r²SCAN run on LuRhO3 perovskite finished: static relative permittivity = 18
r2SCAN+U run on Ge2V2O7 (C2/c), temp. 600 K finished: phonon frequency below which 50% of the heat is carried for a grain size of 100 nm = 61 cm⁻¹, phonon frequency below which 90% of the heat is carried for a grain size of 100 nm = 281 cm⁻¹
r²SCAN run on Ca3Fe2N4 (Imm2), at 300 K finished: phononic part of the thermal conductivity for heat flow along the crystallographic a axis = 3.6 W/(m·K), phonon thermal conductivity along b = 4.9 W/(m·K), κph ∥ c = 2.3 W/(m·K)
r²SCAN run on Ga3AsS3 (Cm) finished: Kurtz–Perry effective second-harmonic generation coefficient dKP = 21.2 pm/V, largest nonlinear optical coefficient d with fundamental and second harmonic polarised in the same direction = 39.5 pm/V, Miller's delta = 0.124 pm/V
r2SCAN+rVV10 run on HfSe2 (R-3m) finished: E_hull = 9 meV/atom, atomization energy per atom = 5.57 eV per atom, density ρ = 7.20 g cm⁻³, formation energy with SOC = -1.535 eV per atom; vs lab value: HfSe2 (P-3m1): density = 7.46 g/cm³
r²SCAN run on Nb2FePtSn2 (I-42d), at 600 K finished: κph = 4.8 W/(m·K), monoisotopic lattice thermal conductivity = 4.8 W/(m·K), polycrystalline lattice thermal conductivity (100 nm grain size) = 3.3 W/(m·K), lattice heat diffusivity = 2.2 mm²/s, CV = 2.15 MJ/(m³ K), heat-capacity-weighted relative anharmonic linewidth (% of phonon frequency) = 1.3
r²SCAN run on LaMnN2 (Pmmn), temp. 300 K finished: κph = 8.2 W/(m·K), monoisotopic lattice thermal conductivity = 8.2 W/(m·K), polycrystalline lattice thermal conductivity (100 nm grain size) = 5.4 W/(m·K), lattice heat diffusivity = 3.2 mm²/s, CV = 2.54 MJ/(m³ K), heat-capacity-weighted relative anharmonic linewidth (% of phonon frequency) = 2.3
r2SCAN + SOC run on AlAsS3 (C2/m) (remark: The undoped crystal's own electrons and holes change the coefficient by 10 μV/K or more up to 10¹⁸ per cm³ at 900 K, and the second set's often at heavier doping and lower temperature too. Those values hang on the gap, and on giving electrons and holes the same relaxation time. r2SCAN usually makes a gap too narrow. HSE06 gives these bands a gap of 1.98 eV) finished: σ/τ (undoped, 900 K) = 0.0041 ×10¹⁸ per Ω m s
r²SCAN run on Mg3WN4 (Pmn21) finished: hole effective mass in the Fröhlich model = 2.2 m_0, electron Fröhlich mass = 3.5 m_0
r²SCAN run on BaMgTe2O7 (Ama2), at 300 K finished: phonon frequency below which 50% of the heat is carried for a grain size of 100 nm = 67 cm⁻¹, phonon frequency below which 90% of the heat is carried for a grain size of 100 nm = 292 cm⁻¹
r2SCAN and r2SCAN+rVV10 run on HgC4N3H5Cl2 (P21/m) finished: ωLO,max = 3533 cm⁻¹
r²SCAN run on Ba3ScIrO6 (R-3c) finished: highest lattice vibrational frequency = 596 cm⁻¹, highest long-wavelength LO phonon frequency ωLO = 596 cm⁻¹, average phonon frequency = 283 cm⁻¹, first-moment Debye temperature = 542 K, maximum phonon gap width Δω_max = 9 cm⁻¹, zero-point vibrational energy (ZPVE) = 52.6 meV/atom